Computed values

At the HSE06 on r²SCAN geometries level, an O atom (bonded to 2 In and 2 Zn; to 2 In and 1 Zn without the defect; 3.57 Å from the defect) at an O vacancy (charge +2; the missing O was bonded to 1 In, 1 Ga and 1 Zn; nearest metals Ga at 2.1 Å, In at 2.4 Å, Zn at 2.4 Å, Zn at 2.8 Å and In at 3.2 Å) in low-density a-InGaZnO4 (ρ = 5.24 g/cm³) (remark: such values missed their lab check; a learned potential made the glass) shows a ¹⁷O quadrupolar coupling constant C_Q of 3.62 MHz.